Simulation summary

We ran HSE06 on a neutral Ni monovacancy (V_Ni) in MoRu2Ni (P4/mmm) (32-atom cell) and found that its N(E) within ~0.4 eV of E_F is 0.545 states/eV per atom.

We ran r2SCAN+rVV10 on a neutral Co antisite on the Pd site (Co_Pd) in CoPdNi2 (Cm) (36-atom cell) and found that its N(E) within ~0.4 eV of E_F is 1.034 states/eV per atom, its spin polarisation near the Fermi level is -69.28 % and its largest local magnetic moment (spin contribution) is 2.138 μ_B.

We ran optPBE-vdW on a neutral Rh monovacancy (V_Rh) (site 1 of 2) in Rh4PtAl5 (P4/mmm) (40-atom cell) and found that its N(E) within ~0.4 eV of E_F is 0.332 states/eV per atom.

When B on the C site (B_C) in TaMo3C2N2 (P-6m2) (1 in 8) is calculated with HSE06, the N(E) within ~0.4 eV of E_F is 0.194 states/eV per atom.

We ran r2SCAN+SOC on a neutral Sr vacancy in Sr2ZnGa4Al3 (P-4m2) (30-atom cell) and found that its N(E) within ~0.4 eV of E_F is 0.301 states/eV per atom.

When a neutral Al vacancy in Sc2Mn3Al (R-3m) (24-atom cell) is calculated with GGA-PBEsol, the N(E) within ~0.4 eV of E_F is 1.024 states/eV per atom.

We ran r2SCAN+SOC on a neutral As interstitial (As_i) in La8AsTe4S3 (R-3m) (32-atom cell) and found that its N(E) within ~0.4 eV of E_F is 0.431 states/eV per atom.

When a neutral C interstitial (C_i) in LuPtAl (Pnma) (24-atom cell) is calculated with r²SCAN, the N(E) within ~0.4 eV of E_F is 0.422 states/eV per atom.

When Co substituting for Pd (10-fold site) in CaPd12 (P6/mmm) (1 in 36) is calculated with HSE06, the N(E) within ~0.4 eV of E_F is 0.598 states/eV per atom, the spin polarisation near the Fermi level is -45.18 % and the largest local magnetic moment (spin contribution) is 2.557 μ_B.

When MgPd14In (P4/mmm) is calculated with r2SCAN+SOC, the N(E) within ~0.4 eV of E_F is 1.097 states/eV per atom.

We ran GGA-PBEsol on B on the C site (B_C) in tantalum carbide (I4/mmm) (under -1.6% of biaxial strain in the (001) plane, 1 in 16) and found that its N(E) within ~0.4 eV of E_F is 0.310 states/eV per atom.

We ran HSE06 on Ge on the Al site (Ge_Al) (13-fold site) in Rh2CuAl8 (C2/m) (1 in 24) and found that its N(E) within ~0.4 eV of E_F is 0.218 states/eV per atom.

When Lu on the Y site (Lu_Y) in YZnGa2 (P4/mmm) (1 in 8) is calculated with r²SCAN, the N(E) within ~0.4 eV of E_F is 0.313 states/eV per atom.

We ran HISS on Pt9Pd2Au (P4/mmm) and found that its N(E) within ~0.4 eV of E_F is 0.887 states/eV per atom.

When a neutral Pd monovacancy (V_Pd) in Rh2PdZn9 (P4/mmm) (48-atom cell) is calculated with HSE06, the N(E) within ~0.4 eV of E_F is 0.287 states/eV per atom.

When SrCu2O3 (Cmmm) is calculated with HISS, the N(E) within ~0.4 eV of E_F is 0.228 states/eV per atom.

When a neutral N monovacancy (V_N) (next to 1 Ga) in In2Ga2N3As (R3m) (32-atom cell) is calculated with GGA-PBEsol, the N(E) within ~0.4 eV of E_F is 0.137 states/eV per atom.

When CaPtPdAl2 (P4/nmm) is calculated with HSE06, the N(E) within ~0.4 eV of E_F is 0.396 states/eV per atom.

We ran HISS on Ga on the Pt site (Ga_Pt) (site 1 of 2) in TiPt4Se10 (P-3m1) (1 in 12) and found that its N(E) within ~0.4 eV of E_F is 0.117 states/eV per atom.

When Ti on the Ba site (Ti_Ba) in cubic perovskite BaMoO3 (Pm-3m) (1 in 8) is calculated with r²SCAN (remark: doubtful: the cell's symmetry or starting geometry may have kept it from a lower structure), the N(E) within ~0.4 eV of E_F is 0.378 states/eV per atom, the spin polarisation near the Fermi level is 0.90 %, the total spin magnetic moment of the cell is 2.047 μ_B and the largest local magnetic moment (spin contribution) is 1.806 μ_B.

We ran r2SCAN+D3(BJ) on TaAu4 (I4/mmm) and found that its N(E) within ~0.4 eV of E_F is 0.421 states/eV per atom.

When Cr3Co (Pm-3n) is calculated with SOGGA11, the N(E) within ~0.4 eV of E_F is 1.472 states/eV per atom, the spin polarisation near the Fermi level is -0.11 % and the largest local magnetic moment (spin contribution) is 0.544 μ_B.

When YRu4P2 (P42/mnm) is calculated with HSE06, the N(E) within ~0.4 eV of E_F is 0.537 states/eV per atom.

When a neutral Cu monovacancy (V_Cu) (site 2 of 2) in SrNiCu2 (R3m) (32-atom cell) is calculated with SCAN+rVV10, the N(E) within ~0.4 eV of E_F is 0.516 states/eV per atom.

We ran r2SCAN+D3(BJ)-ATM on a neutral Ti vacancy (site 3 of 3) in Ti5In6 (Immm) (33-atom cell) and found that its N(E) within ~0.4 eV of E_F is 0.781 states/eV per atom.

We ran r²SCAN on Sc on a lattice site (Sc_Sb) in rhombohedral antimony (1.85% Sc) (remark: doubtful: the k-mesh, or the interpolation on it, may be too coarse) and found that its N(E) within ~0.4 eV of E_F is 0.171 states/eV per atom.

When Al on the Ga site (Al_Ga) (4-fold site) in ScIr2Ga7 (Fmmm) (1 in 21) is calculated with vdW-DF2, the N(E) within ~0.4 eV of E_F is 0.427 states/eV per atom.

When In on the Ge site (In_Ge) (site 1 of 4) in Ge3C2 (I-4m2) (16.7% In) is calculated with HISS, the N(E) within ~0.4 eV of E_F is 0.130 states/eV per atom.

We ran vdW-DF-cx on YAu2Al4Si (P4/nmm) and found that its N(E) within ~0.4 eV of E_F is 0.230 states/eV per atom.

We ran LDA on Ba2MgGa4Al3 (C222) and found that its N(E) within ~0.4 eV of E_F is 0.320 states/eV per atom.

We ran GGA-PBEsol on Ti3Ni13 (P-6m2) and found that its N(E) within ~0.4 eV of E_F is 1.074 states/eV per atom, its spin polarisation near the Fermi level is -22.49 %, its shear modulus (VRH average) is 94.03 GPa, its E_VRH is 246.5 GPa, its C11 is 353.6 GPa and its C12 is 163.3 GPa.

We ran rev-vdW-DF2 on Pb substituting for Al (11-fold site) in Pt2Al3 (P-3m1) (1 in 27) and found that its N(E) within ~0.4 eV of E_F is 0.188 states/eV per atom.